Simulation summary

InScLuN3 (space group Imm2) by PBEsol -> V/N 12 A^3/atom
GeSc2Se2Te2 (space group I-4m2), +1.6% biaxial strain in the (001) plane by PBE -> V/N 27 A^3/atom